Simulation summary

Task: estimate the r²SCAN+rVV10 result for Fr6Sb3Sc (P21/m).
Answer: calculated smallest direct gap 0.51 eV

Task: estimate the G0W0 with spin-orbit coupling result for Zn16Sn15TeO48 (R3).
Answer: calculated E_g 1.9 eV

Task: estimate the HSE06 hybrid DFT result for Bi10Cu12GdS36ScSr12 (Pm).
Answer: calculated E_g 2.0 eV

Task: estimate the r²SCAN+rVV10 result for Cu9Sb2Sn6 (P-3m1).
Answer: modulus of rigidity 25 GPa and Young's modulus of elasticity 70 GPa